Formula, Case, Functional, Remark, Result
amorphous In-Zn-O (In:Zn = 1:1) containing one interstitial O2 molecule, "at a site beside a void where it rests at charge 0 as a triplet O2 molecule, with O bonded to In at 2.58 Å, and O bonded to Zn at 2.19 Å, Fermi level at the conduction band minimum, against O2 gas", HISS, "a learned potential made the glass; not checked against measurements, and a related check on crystals missed; without dispersion; one site in one model", charged-state formation energy (q = -2) -0.07 eV
F occupying the oxygen site in amorphous 1:3:2 In-Ga-Zn oxide, "O site originally coordinated by two Ga (1.86, 1.89 Å) and one In (2.19 Å), Fermi level at the CBM, referenced to ½F2 and ½O2", r2SCAN meta-GGA, a learned potential made the glass; not checked against measurements; one site in one model, charged-state formation energy (q = +1) -0.60 eV
CHCHCCHC adsorbed on Co/Si-terminated CoSi2(110), -, optB88-vdW//rev-vdW-DF2, the same calculation in rev-vdW-DF2 missed its lab check, ΔE_form (ref. CH4(g) and H2(g)) 5.47 eV
NH2NH(ads) on CH2CHCHCH2-precovered Ru(0001) with a CH2CHCHCH2 areal density of 2.0 × 10^14 cm⁻², A = 1.02 nm², r2SCAN+rVV10//rev-vdW-DF2, the same calculation in rev-vdW-DF2 missed its lab check on clean surfaces, ΔE_form (ref. NH3(g) and H2(g)) 0.52 eV; change in adsorption energy relative to the clean surface (positive = weaker binding) 0.47 eV
CH2 adsorbed on Al/Rh-terminated RhAl(110) precovered with 5.9 Al(CH3) per nm², 1.01 nm² cell, optB88-vdW//rev-vdW-DF2, the same calculation in rev-vdW-DF2 missed its lab check on clean surfaces, ΔE_form (ref. CH4(g) and H2(g)) 2.04 eV; change in adsorption energy relative to the clean surface (positive = weaker binding) 0.70 eV
further B atom added to Rh(211) with an existing B coverage of 10.3 atoms nm⁻², A = 1.07 nm², rev-vdW-DF2, this method missed its lab check on clean surfaces, ΔE_form (ref. BH3(g) and H2(g)) -1.31 eV; change in adsorption energy relative to the clean surface (positive = weaker binding) 0.82 eV
CH3N(CH2)CH2CH2N adsorbed on the (10-11) facet of Ni2Al3 with Al as the terminating layer, -, RPBE//rev-vdW-DF2, the same calculation in rev-vdW-DF2 missed its lab check, "formation energy taking CH4(g), NH3(g) and H2(g) as reference states 3.83 eV"
"near-interface Ga vacancy, SiO2 on (1-100) GaN", "4.3 Å into the GaN from interface 2, at a site bonded to 4 N, Fermi level at the VBM of GaN, against α-Ga", r2SCAN meta-GGA, one site in one model; the defect moves or rebonds away from this site; not converged with the cell's size; not checked against measurements, ΔH_f (q = +4) 7.09 eV; ΔH_f (q = +3) 6.52 eV; ΔH_f (q = +2) 7.03 eV
SiH3 adsorbed on Ni/Si-terminated NiSi(111) precovered with 1.7 CH2CHCH2 per nm², 1.16 nm² cell, RPBE//rev-vdW-DF2, the same calculation in rev-vdW-DF2 missed its lab check on clean surfaces, ΔE_form (ref. SiH4(g) and H2(g)) -0.48 eV; change in adsorption energy relative to the clean surface (positive = weaker binding) 0.05 eV
"V_O defect in amorphous In-W oxide, In/W = 5/1", "averaged over 3 sites with 1 In neighbours around the O site, E_F at the CBM, relative to ½O2", HSE06 hybrid DFT, "a learned potential made the glass; not checked against measurements; single trapped electrons weren't searched, and may be lower in hybrids", charged-state formation energy (q = +2) 3.55 eV
"interstitial C near SiO2 on the (0001)/(000-1) faces of 4H-SiC, model 3", "1.9 Å into the 4H-SiC from interface 1, the Si face, (0001), of 4H-SiC against SiO2, bonded to 1 C + 2 Si at charge +2, bonded to 4 Si at charge -2, Fermi level at the VBM of 4H-SiC, against graphite", r2SCAN meta-GGA, one site in one model; the defect moves or rebonds away from this site; not checked against measurements, ΔH_f (q = 0) 5.62 eV
HCO adsorbed on Mo(110) precovered with 1.8 CH2CHCHCH2 per nm², 1.12 nm² cell, RPBE//rev-vdW-DF2, the same calculation in rev-vdW-DF2 missed its lab check on clean surfaces; the layer has a lower arrangement that the search missed, "formation energy taking CH4(g), H2O(g) and H2(g) as reference states 0.97 eV; change in adsorption energy relative to the clean surface (positive = weaker binding) 0.01 eV"
Ga-site vacancy close to the interface of SiO2 on the polar Al0.25Ga0.75N faces, "3.9 Å into the Al0.25Ga0.75N from interface 2, the N face, (000-1), of Al0.25Ga0.75N against SiO2, at a site bonded to 4 N, Fermi level at the VBM of Al0.25Ga0.75N, against α-Ga", HISS, one site in one model; a hybrid's energy for a metal is a doubtful reference; not checked against measurements, ΔH_f (q = 0) 7.95 eV; ΔH_f (q = -1) 9.78 eV
Ni on Si's site near the interface of pseudomorphic Si0.75Ge0.25 on Si(001), "1.9 Å into the Si from interface 1, at a site bonded to 4 Si, Fermi level at the VBM of Si0.75Ge0.25, against fcc Ni and Si", HISS, one site in one model; a hybrid's energy for a metal is a doubtful reference; not checked against measurements, ΔH_f (q = +2) 2.89 eV; ΔH_f (q = +1) 2.53 eV; ΔH_f (q = 0) 2.42 eV; ΔH_f (q = -1) 2.88 eV; ΔH_f (q = -2) 3.75 eV
Sn_Ga defect near the interface between amorphous HfO2 and the amorphous InGa3Zn2O8 beneath it, "6.3 Å into the amorphous InGa3Zn2O8 from interface 1, at a site bonded to 5 O, Fermi level at the VBM of amorphous InGa3Zn2O8, against grey Sn and α-Ga", r2SCAN meta-GGA, one site in one model; not checked against measurements, ΔH_f (q = +1) -0.60 eV
SiH3SiH2SiH2 on the Sc/Si-terminated ScSi(010) surface (c < a < b setting), -, RPBE//rev-vdW-DF2, the same calculation in rev-vdW-DF2 missed its lab check; an adsorbate has partly split, ΔE_form (ref. SiH4(g) and H2(g)) -0.78 eV
Ga vacancy point defect near the junction of GaN(0001) and Al0.25Ga0.75N lattice-coherent with it in the plane, "1.0 Å into the Al0.25Ga0.75N from interface 2, the N face, (000-1), of GaN against Al0.25Ga0.75N, at a site bonded to 4 N, Fermi level at the VBM of GaN, against α-Ga", r2SCAN meta-GGA, one site in one model; the defect moves or rebonds away from this site; not checked against measurements, ΔH_f (q = +4) 7.89 eV; ΔH_f (q = +2) 7.82 eV
interstitial oxygen near the interfaces of a Hf0.5Zr0.5O2/SiO2 bilayer dielectric on Si(001), "1.7 Å into the amorphous Hf0.5Zr0.5O2 from interface 2, the first interface of SiO2 with Hf0.5Zr0.5O2, bonded to 1 Si + 1 Zr at charge -2, Fermi level at the VBM of Si, against O2 molecules", HISS, one site in one model; the defect moves or rebonds away from this site; not checked against measurements, ΔH_f (q = -2) -1.81 eV
V_Ge near the HfO2/Ge(001) interface, "7.5 Å inside the Ge at interface 1, the upper (001) face against HfO2, a site bonded to 4 Ge, Fermi level at Ge VBM, with Ge as reservoir", HSE06 hybrid DFT, one site in one model; a nearby site is lower; a lower state of another sort isn't counted; not checked against measurements, ΔH_f (q = 0) 2.98 eV
interstitial oxygen in amorphous indium gallium zinc oxide (In:Ga:Zn = 4:2:3), "at a site where it rests at charge 0 as a peroxide ion, with O bonded to Ga at 1.96 Å, Zn at 2.07 Å, and O bonded to Zn at 2.19 Å, In at 2.29 Å, In at 2.37 Å, Fermi level at the conduction band minimum, against ½O2", r2SCAN meta-GGA, "a learned potential made the glass; not checked against measurements, and a related check on crystals missed; one site in one model", charged-state formation energy (q = -2) -0.13 eV
V_Si near the Si3N4/Si(111) interface, "0.7 Å into the Si from interface 1, at a site bonded to 1 N + 3 Si, Fermi level at the VBM of Si, against Si", HISS, one site in one model; not checked against measurements, ΔH_f (q = -2) 7.08 eV
AlH(dmap) adsorbed on Al-terminated NiAl(100), dmap: 1-dimethylamino-2-propoxide, r2SCAN+rVV10//rev-vdW-DF2, the same calculation in rev-vdW-DF2 missed its lab check, "formation energy (reference states: Al(s), CH4(g), H2O(g), NH3(g), H2(g)) 1.45 eV"
CH2C adsorbed on C-precovered Ir(111) with 3.9 C atoms per nm², A = 1.03 nm², RPBE//rev-vdW-DF2, the same calculation in rev-vdW-DF2 missed its lab check on clean surfaces; the search may have missed a lower arrangement of the layer, ΔE_form (ref. CH4(g) and H2(g)) 2.61 eV; change in adsorption energy relative to the clean surface (positive = weaker binding) 0.52 eV
near-interface germanium interstitial in HfO2/SiO2/strained Si0.75Ge0.25(001) (lattice-matched in plane to Si), "0.3 Å into the Si0.75Ge0.25 from interface 4, the lower (001) face of Si0.75Ge0.25 against SiO2, bonded to 3 Ge + 2 Si at charge +2, bonded to 1 Ge + 1 H + 1 Si at charge -1, Fermi level at the VBM of Si0.75Ge0.25, against Ge", r2SCAN meta-GGA, one site in one model; the defect moves or rebonds away from this site; not checked against measurements, ΔH_f (q = 0) 2.00 eV; ΔH_f (q = -1) 3.10 eV